Within HSE06, As on O's site in bixbyite In2O3 (space group Ia-3) is found to have a distance from the As atom to its nearest neighbour, O (charge +7) of 1.72 Å and a displacement of the As atom from the lattice site (charge +7) of 1.76 Å.